First-principles data

non-crystalline InGaZnO$_4$ formed by cooling at 270 kelvin per picosecond, O atom (bonded to 2 In, 1 Ga and 1 Zn; 3.43 Å from the defect) at interstitial H (charge -1; as a hydroxyl; nearest metals In at 2.5 Å, In at 2.5 Å, In at 2.8 Å, Zn at 2.8 Å and In at 3.0 Å)
functional: DFT (r2SCAN)
remark: such values missed their lab check; a learned potential made the glass; metals trap two of the electrons, and in HSE06 such forms are almost never as stable as charge +1
¹⁷O quadrupole coupling constant (C_Q): -3.07 MHz
EFG asymmetry parameter η: 0.61